First-principles data

With PW6B95-D3(BJ)//ωB97X-D3(BJ), we obtain for the ScCl3···H pre-reaction complex for gas-phase abstraction leading to ScCl2 + HCl (spin multiplicity 2) (remark: not checked against measurements) an enthalpy at 298 K relative to the separated reactants of -20.2 kJ/mol.
Calculations on the product complex of the gas-phase silylation Al(CH3)2Cl + SiH4 → Al(SiH3)(CH3)2 + HCl (singlet) with ωB97M-V//ωB97X-D3(BJ) (remark: not checked against measurements) yield an enthalpy at 298 K relative to the separated reactants of 150.3 kJ/mol.
With PW6B95-D3(BJ)//ωB97X-D3(BJ), we obtain for the reactant complex of the gas-phase ligand exchange Rh(cod)Cp + AlCl3 → Rh(cod)Cl + AlCpCl2 (singlet; cod: 1,5-cyclooctadiene) (remark: not checked against measurements) an enthalpy at 298 K relative to the separated reactants of -83.2 kJ/mol.
Calculations on the reactant complex (RC) of the oxidative addition Ru(CH2CHCHCH2)(CO)2(g) + SiH2Cl2(g) → RuH(CH2CHCHCH2)(SiHCl2)(CO)2(g) (multiplicity = 1) with PBE0-D3(BJ)//ωB97X-D3(BJ) (remark: not checked against measurements) yield an enthalpy at 298 K relative to the separated reactants of -53.9 kJ/mol.